Calculated properties

We ran r2SCAN + spin-orbit coupling on hole transport in actinium oxybromide (P4/nmm) and found that its maximum power factor per unit relaxation time (PF/τ) for Seebeck magnitudes ≥ 100 μV/K at 300 K is 9.7 ×10¹⁰ W/(m K² s).
When BaEu2PtO5 (P-4b2) is calculated with DFT-r2SCAN, the theoretical bandgap energy is 0.00 eV.
When CaPd3Sc2 (P4/mmm) is calculated with DFT-r2SCAN, the relative increase in electrical resistivity with temperature at 300 K is 0.35 % per K, the 77 K resistivity is 2.0 μΩ cm, the resistivity of a 8 nm nanowire along the most favorable of the three axes at 300 K is 15 μΩ cm, the electronic mean free path λ at T = 300 K weighted by contribution to the current is 11 nm, the Drude relaxation time at 300 K is 15 fs and the carrier thermal conductivity at 300 K according to the Wiedemann–Franz law is 70 W/(m·K).
We ran DFT-r2SCAN on Co3Ru (P-6m2) (at 600 K) (remark: metallic, and in good metals electrons carry most of the heat; by PBEsol, their part is 46 W/(m K) at 300 K; the lattice part leaves out scattering by electrons, so may be too high) and found that its phonon thermal conductivity is 3.9 W/(m·K), its lattice thermal conductivity κ_pure of isotopically pure material is 3.9 W/(m·K), its lattice thermal conductivity κ_L for 100 nm grains is 3.5 W/(m·K), its phonon thermal diffusivity D_ph is 1.1 mm²/s, its isochoric heat capacity per unit volume is 3.52 MJ/(m³ K) and its heat-capacity-weighted anharmonic phonon linewidth as a percentage of frequency is 3.4.